First-principles data

Sn2PtSe4S2 (C2/m, no. 12) / PET-OMat-S+D3(BJ) (machine-learned potential) (remark: doubtful: it relaxed to a cell whose proportions differ from the given one's by over 8%) / K0 43 GPa